First-principles data

Calculations on the (102) facet of Ag2AlBSe4 (#82) (outermost layer Se, subsurface Ag2AlBSe, from the bulk band edges) with HSE yield an ionization potential of 6.16 eV. With HSE, we obtain for the (11-1) facet of α-bismuth(III) oxide (#14) (outermost layer O, subsurface Bi, Bi, O and BiO2, from the bulk band edges) an ionization potential of 5.60 eV. Calculations on the (100) facet of cobalt diarsenide (#14) (outermost layer As, subsurface Co, from the bulk band edges) with r²SCAN yield an ionization potential of 4.90 eV. With HSE, we obtain for the (100) facet of ordered Sr0.5Ca0.5O2 (#5) (outermost layer half a plane of O, subsurface O, from the bulk band edges) an ionization potential of 6.73 eV. Calculations on the (10-11) surface of Ag2GaAlO4 (P-3m1) (ending in half a plane of Ga over O, from the bulk band edges) with HSE yield an ionization potential of 5.56 eV. Calculations on the (20-1) facet of CdCu2GeSe3Te (#8) (outermost layer CdSe2, subsurface Ge, from the bulk band edges) with r2SCAN+rVV10 yield an ionization potential of 5.29 eV. Calculations on the (101) facet of stannite-type silver zinc tin sulfide (outermost layer Ag, subsurface S, from the bulk band edges) with HSE yield an ionization potential of 6.52 eV. Calculations on the (101) surface of HfZrO4 (P-4m2) (ending in O over O and HfZr, from the bulk band edges) with HSE yield an ionization potential of 8.21 eV. With HSE, we obtain for the (100) facet of ordered ZnTe0.75Se0.25 (#215) (outermost layer half a plane of Zn, subsurface 2 Te, from the bulk band edges) an ionization potential of 5.46 eV. Calculations on the (011) facet of Ag2O8P2V (#14) (outermost layer Ag (out of Ag2O), subsurface half a plane of O, half a plane of O, AgO (out of Ag2O) and O, from the bulk band edges) with HSE yield an ionization potential of 7.11 eV. Calculations on the (10-10) facet of lanthanum oxyselenide (#164) (outermost layer half a plane of Se, subsurface LaO, from the bulk band edges) with HSE yield an ionization potential of 5.86 eV. Calculations on the (010) facet of La2O5Zn2 (#62) (outermost layer ZnO, subsurface O, from the bulk band edges) with r²SCAN yield an ionization potential of 4.67 eV. Calculations on the (001) facet of CsOH·3H2O (#14) (outermost layer CsH, subsurface O, from the bulk band edges) with r2SCAN+rVV10 yield an ionization potential of 5.39 eV. Calculations on the (110) surface of TiSn7O16 (Immm) (ending in 4 O over TiSn3, from the bulk band edges) with r²SCAN yield an ionization potential of 8.17 eV. With r²SCAN, we obtain for the (110) facet of Al2BeN4Si (#121) (outermost layer BeSiN2, subsurface Al2N2, from the bulk band edges) an ionization potential of 7.27 eV. With r²SCAN, we obtain for the (120) facet of B2S4Sr (#14) (outermost layer 2 S, subsurface SrS, from the bulk band edges) an ionization potential of 5.61 eV. Calculations on the (111) surface of RuSeS (P213) (ending in 3 Se over S, from the bulk band edges) with r²SCAN yield an ionization potential of 6.34 eV. Calculations on the (20-1) facet of CaGeO8P2 (#15) (outermost layer half a plane of CaO2, subsurface 2 O, P, GeO2, P, 2 O, CaO2 and 2 O, from the bulk band edges) with r²SCAN yield an ionization potential of 8.32 eV. Calculations on the (-112) facet of ordered Hf0.75Ti0.25O2 (#2) (outermost layer 2 O, subsurface 3 O, from the bulk band edges) with HSE yield an ionization potential of 7.93 eV. With r²SCAN, we obtain for the (100) facet of cesium chromate (#62) (outermost layer Cs, subsurface 2 O, O, Cr and O, from the bulk band edges) an ionization potential of 6.21 eV. Calculations on the (11-20) facet of BTO (#194) (outermost layer half a plane of O, subsurface O, from the bulk band edges) with r²SCAN yield an ionization potential of 6.05 eV. Calculations on the (010) facet of Au2BaSe4Si (#23) (outermost layer 2 Se, subsurface BaAu2Si, from the bulk band edges) with HSE yield an ionization potential of 5.31 eV. Calculations on the (11-1) facet of Ba5Nb2O11 (#15) (outermost layer O, subsurface Ba3O4, from the bulk band edges) with r²SCAN yield an ionization potential of 3.53 eV. Calculations on the (30-2) facet of O7Si2SrZr (#14) (outermost layer SrZrSiO4, subsurface O, from the bulk band edges) with r²SCAN yield an ionization potential of 6.76 eV.